formula	symmetry	case	theory	lowest q = 0 optical phonon frequency ν_opt (minus sign if imaginary) [cm-1]
ZrTiS4	P-3m1	+1% biaxial strain in the (0001) plane	PBE+D3(BJ)	38.05
Ga₇P₈Y	P3m1	-	GFN1-xTB (tight binding)	-43.23
GaInSSe	-	two-dimensional crystal, in-plane εxx = εyy = -1.5%	DFT (LDA)	52.12
BiSbTe2	P3m1	-	PBE+D3(BJ)	21.77
wurtzite InSb	-	under biaxial strain of -1% in the (0001) plane	PET-OMAD-S (machine-learned potential)	30.67
BiCl₆Li	R-3	-	PET-OMat-S (machine-learned potential)	12.01
ordered HfGa₀.₅Al₀.₅	Cmmm	-	DFT-PBE	-91.12
Si3Ge5	Pmm2	+1.5% biaxial strain in the (100) plane, other dimensions held	GFN1-xTB (tight binding)	69.84
GeSi₅	P2/m	-	Tersoff (force field)	118.4
N₆Nb₄TaZr	P3m1	-	PET-OMat-S (machine-learned potential)	73.32
Si-III	-	under biaxial strain of -1.5% in the (001) plane	SCC-DFTB (tight binding)	167.0
ordered Ta₀.₇₅Nb₀.₂₅Ge	Pmmm	-	PET-OMat-S (machine-learned potential)	-76.47